Simulation summary

With r²SCAN on HSE06 geometries, we obtain for a vacancy of C next to a vacancy of Si in 4H-SiC [P63mc] (4H polytype, charge 0, spin 1, on the hexagonal site of Si and the quasi-cubic site of C, about Cs symmetry, nucleus: Si with 4 C at 1.83 to 1.91 Å, 1.83 Å from the atom with the most spin, mean of 2 alike, the 3rd highest in isotropic coupling's size of 3 such) (remark: the ground state is unsure; the isotropic part lacks core polarization) a ²⁹Si Fermi contact term of 8.72 MHz and an axial component b of the ²⁹Si hyperfine tensor (A∥ = a + 2b) of -0.53 MHz.